DFT results

Crystal  Space group  Functional  Result
AgVO$_{3}$·H$_{2}$O  Pnma, #62  r2SCAN+rVV10  m$_{dh}$* 17 m0; valence band effective density of states N$_{v}$ at 300 K 1.8e+21 cm⁻³; energy separation between the two highest valence bands 0.00 eV
Pt(NO$_{3}$)$_{2}$  P2$_{1}$/c, #14  r2SCAN+rVV10  m$_{dh}$* 6.0 m0; valence band effective density of states N$_{v}$ at 300 K 3.7e+20 cm⁻³; energy separation between the two highest valence bands 0.07 eV
MgSc$_{2}$Br$_{6}$  C2/m, #12  r2SCAN+rVV10  m$_{dh}$* 2.9 m0; valence band effective density of states N$_{v}$ at 300 K 1.2e+20 cm⁻³; E(VB) − E(VB−1) in the spin channel of the valence-band maximum 0.09 eV
CuS6Br2  P-1  r2SCAN+rVV10  m$_{dh}$* 4.2 m0; valence band effective density of states N$_{v}$ at 300 K 2.1e+20 cm⁻³; E(VB) − E(VB−1) in the spin channel of the valence-band maximum 0.00 eV
CuF$_{3}$  C2/m, #12  r2SCAN+rVV10  m$_{dh}$* 15 m0; valence band effective density of states N$_{v}$ at 300 K 1.5e+21 cm⁻³; E(VB) − E(VB−1) in the spin channel of the valence-band maximum 0.01 eV
GeO$_{2}$N  P2/m, #10  r2SCAN+rVV10  m$_{dh}$* 9.7 m0; valence band effective density of states N$_{v}$ at 300 K 7.5e+20 cm⁻³; energy separation between the two highest valence bands 0.02 eV
FeScO$_{2}$Cl$_{2}$  Pmm2, #25  r2SCAN+U+rVV10  m$_{dh}$* 4.8 m0; valence band effective density of states N$_{v}$ at 300 K 2.6e+20 cm⁻³; E(VB) − E(VB−1) in the spin channel of the valence-band maximum 0.10 eV
C$_{2}$H$_{2}$F$_{3}$KO$_{4}$S  P2$_{1}$/c, #14  r2SCAN+rVV10  m$_{dh}$* 17 m0; valence band effective density of states N$_{v}$ at 300 K 1.7e+21 cm⁻³; energy separation between the two highest valence bands 0.00 eV
Pb$_{3}$(BO$_{3}$)$_{2}$  C2/m, #12  r2SCAN+rVV10  m$_{dh}$* 3.1 m0; valence band effective density of states N$_{v}$ at 300 K 1.4e+20 cm⁻³; energy separation between the two highest valence bands 0.56 eV
RbTcBr$_{5}$  C2/c, #15  r2SCAN+rVV10  m$_{dh}$* 7.2 m0; valence band effective density of states N$_{v}$ at 300 K 4.9e+20 cm⁻³; E(VB) − E(VB−1) in the spin channel of the valence-band maximum 0.00 eV
V$_{2}$Br$_{3}$Cl  C2/m, #12  r2SCAN+U+rVV10  m$_{dh}$* 5.8 m0; valence band effective density of states N$_{v}$ at 300 K 3.5e+20 cm⁻³; E(VB) − E(VB−1) in the spin channel of the valence-band maximum 0.02 eV
C$_{5}$H$_{5}$Ag$_{2}$Cl$_{2}$NS  P2$_{1}$/c, #14  r2SCAN+rVV10  m$_{dh}$* 13 m0; valence band effective density of states N$_{v}$ at 300 K 1.2e+21 cm⁻³; energy separation between the two highest valence bands 0.00 eV